r2SCAN+rVV10 run on pristine NiAl(110), surface Ni atom (bonded to 6 Al and 4 Ni, and to Hf of the adsorbate; 0.1 Å below the adsorbate-free surface's top heavy atom) beside intact adsorbed Hf(NMe2)4, coverage 1.08 × 10¹⁴ cm⁻² finished: shortest bond length Ni-Al = 2.42 Å, longest bond length Ni-Al = 2.52 Å, shortest bond length Ni-Ni = 2.80 Å, longest bond length Ni-Ni = 2.84 Å, bond length Ni-Hf (to the adsorbate) = 2.68 Å